Computed values

compound & case & functional & remark & Q_Bader of F (ground state) [e] & Bader charge of F with the core hole (hole charge included) [e] & screening electrons gained by the adsorbate with the core hole (Bader count, which overstates charge transfer) \\
\hline
clean (-111) face of HfO2 in the monoclinic phase & F atom (in CF; bonded to C) of reacted CF2 (split into CF (on Hf and O) and F (on Hf)), surface concentration Γ = 0.76 nm⁻² & r2SCAN on r2SCAN+rVV10 geometries & other products may be lower & -0.66 & 0.06 & 0.37 \\